DFT results

formula, system, theory, remark, charge state of lowest formation energy over the whole Si band gap [e]
interstitial O in the SiO₂/Si(110) interface region, "0.3 Å into the amorphous SiO2 from interface 1, bonded to 2 Si at charge 0", TASK, one site in one model; shallow levels aren't counted; the defect moves or rebonds away from this site, 0.00
an O vacancy near the interface of HfO2/SiO2 on Si(110), "0.3 Å into the amorphous SiO2 from interface 2, the first interface of SiO2 with HfO2, at a site bonded to 1 Hf + 1 Si", HISS, one site in one model; shallow levels aren't counted; includes a wider rearrangement of the stack, 2